Task: estimate the LC-ωPBE-D3(BJ)/SMD//B3LYP-D4 with no outer waters result for the aqueous equilibrium [Co(H2O)6]²⁺ + P2O7⁴⁻ ⇌ [Co(P2O7)(H2O)4]²⁻ + 2 H2O (ligand, in any protonation state: pyrophosphate) (remark: the same calculation in ωB97M-V/SMD missed its lab check; the method's mean absolute error on like measurements is 8.8 log units).
Answer: log10 of the stability constant at 25 °C 28.1

Q: What does ωB97M-V/C-PCM//B3LYP-D4 with no outer waters give for the substitution of C₂H₃O₂⁻ for H₂O in aqueous [Cr(H₂O)₆]³⁺ to form [Cr(C₂H₃O₂)(H₂O)₅]²⁺ (ligand, in any protonation state: acetate) (remark: the same calculation in ωB97M-V/SMD missed its lab check)?
A: The log10 of the stability constant at 25 °C is 24.8.

Q: What does LC-ωPBE-D3(BJ)/SMD//B3LYP-D4 with no outer waters give for the displacement of 3 H₂O from aqueous [Ru(H₂O)₆]³⁺ by one C₆H₁₅NO₃ to form [Ru(C₆H₁₅NO₃)(H₂O)₃]³⁺ (ligand, in any protonation state: triethanolamine) (remark: the same calculation in ωB97M-V/SMD missed its lab check; the method's mean absolute error on like measurements is 8.8 log units)?
A: The log10 of the stability constant at 25 °C is 21.2.

Q: What does PBE0-D3(BJ)/SMD//B3LYP-D4 with 12 explicit outer waters give for the aqueous equilibrium [CoCl(H2O)5]⁺ + Cl⁻ ⇌ [CoCl2(H2O)4] + H2O (remark: the same calculation in ωB97M-V/SMD missed its lab check; the method's mean absolute error on like measurements is 2.2 log units)?
A: The log10 of the stability constant at 25 °C is -1.4.

Q: What does PBE0-D3(BJ)/SMD//B3LYP-D4 with 12 explicit outer waters give for [Cu(H₂O)₆]²⁺ + C₆H₄NO₂⁻ = [Cu(C₆H₄NO₂)(H₂O)₄]⁺ + 2 H₂O (aqueous) (ligand, in any protonation state: picolinate) (remark: the same calculation in ωB97M-V/SMD missed its lab check; the method's mean absolute error on like measurements is 2.2 log units)?
A: The log10 of the stability constant at 25 °C is 10.9.

Q: What does LC-ωPBE-D3(BJ)/SMD//B3LYP-D4 with no outer waters give for the displacement of 2 H₂O from aqueous [Bi(NH₃)₄(H₂O)₄]³⁺ by one NH₃ to form [Bi(NH₃)₅(H₂O)₂]³⁺ (remark: the same calculation in ωB97M-V/SMD missed its lab check; the method's mean absolute error on like measurements is 8.8 log units)?
A: The log10 of the stability constant at 25 °C is 3.4.

Task: estimate the LC-ωPBE-D3(BJ)/SMD//B3LYP-D4 with no outer waters result for Cu(H₂O)₄+ + C₂H₃O₂- = Cu(C₂H₃O₂)(H₂O) + 3 H₂O (in aqueous solution) (ligand, in any protonation state: acetate) (remark: the same calculation in ωB97M-V/SMD missed its lab check; the method's mean absolute error on like measurements is 8.8 log units).
Answer: log10 of the stability constant at 25 °C 8.8

Task: estimate the LC-ωPBE-D3(BJ)/SMD//B3LYP-D4 with no outer waters result for the aqueous equilibrium [SbF5(H2O)] + F⁻ ⇌ [SbF6]⁻ + H2O (remark: the same calculation in ωB97M-V/SMD missed its lab check; the method's mean absolute error on like measurements is 8.8 log units).
Answer: log10 of the stability constant at 25 °C 27.4

Q: What does ωB97M-V/SMD//B3LYP-D4 with 12 explicit outer waters give for the displacement of 2 H₂O from aqueous [Ru(H₂O)₆]³⁺ by one C₅H₈NO₂⁻ anion to form [Ru(C₅H₈NO₂)(H₂O)₄]²⁺ (ligand, in any protonation state: L-prolinate) (remark: this method missed its lab check; the method's mean absolute error on like measurements is 1.8 log units)?
A: The log10 of the stability constant at 25 °C is 15.7 and the standard-state reaction Gibbs free energy (25 °C) is -89.4 kJ/mol.

Q: What does r2SCAN-D4/SMD//B3LYP-D4 with 12 explicit outer waters give for NH₂OH binding to [In(NH₂OH)₂(H₂O)₄]³⁺ in water (giving [In(NH₂OH)₃(H₂O)₃]³⁺ + H₂O) (ligand, in any protonation state: hydroxylamine) (remark: the same calculation in ωB97M-V/SMD missed its lab check; the method's mean absolute error on like measurements is 1.9 log units)?
A: The log10 of the stability constant at 25 °C is 2.2.

Q: What does ωB97M-V/C-PCM//B3LYP-D4 with no outer waters give for the complexation equilibrium [Mg(H₂O)₆]²⁺ + C₂H₆O₇P₂²⁻ ⇌ [Mg(C₂H₆O₇P₂)(H₂O)₄] + 2 H₂O in water (ligand, in any protonation state: 1-hydroxyethane-1,1-diphosphonate) (remark: the same calculation in ωB97M-V/SMD missed its lab check)?
A: The log10 of the stability constant at 25 °C is 19.0.

Q: What does r2SCAN-D4/SMD//B3LYP-D4 with no outer waters give for the aqueous equilibrium [Ce(H2O)9]⁴⁺ + NH3 ⇌ [Ce(NH3)(H2O)8]⁴⁺ + H2O (remark: the same calculation in ωB97M-V/SMD missed its lab check; the method's mean absolute error on like measurements is 8.8 log units)?
A: The log10 of the stability constant at 25 °C is 2.9.

Task: estimate the PBE0-D3(BJ)/SMD//B3LYP-D4 with no outer waters result for the conversion of aqueous [Co(H₂O)₆]²⁺ to [Co(CHO₂)(H₂O)₅]⁺ by uptake of CHO₂⁻ and loss of H₂O (ligand, in any protonation state: formate) (remark: the same calculation in ωB97M-V/SMD missed its lab check; the method's mean absolute error on like measurements is 8.8 log units).
Answer: log10 of the stability constant at 25 °C 6.5

Task: estimate the LC-ωPBE-D3(BJ)/SMD//B3LYP-D4 with no outer waters result for the aqueous equilibrium [Cd(NO3)(H2O)5]⁺ + NO3⁻ ⇌ [Cd(NO3)2(H2O)4] + H2O (ligand, in any protonation state: nitrate) (remark: the same calculation in ωB97M-V/SMD missed its lab check; the method's mean absolute error on like measurements is 8.8 log units).
Answer: log10 of the stability constant at 25 °C 0.5

Q: What does r2SCAN-D4/SMD//B3LYP-D4 with no outer waters give for the aqueous equilibrium [Ga(NH3)5(H2O)]³⁺ + NH3 ⇌ [Ga(NH3)6]³⁺ + H2O (remark: the same calculation in ωB97M-V/SMD missed its lab check; the method's mean absolute error on like measurements is 8.8 log units)?
A: The log10 of the stability constant at 25 °C is 4.4.

Q: What does r2SCAN-D4/SMD//B3LYP-D4 with 12 explicit outer waters give for [Sn(H₂O)₅]²⁺ + C₂H₄NO₂⁻ = [Sn(C₂H₄NO₂)(H₂O)₂]⁺ + 3 H₂O (aqueous) (ligand, in any protonation state: glycinate) (remark: the same calculation in ωB97M-V/SMD missed its lab check; the method's mean absolute error on like measurements is 1.9 log units)?
A: The log10 of the stability constant at 25 °C is 4.8.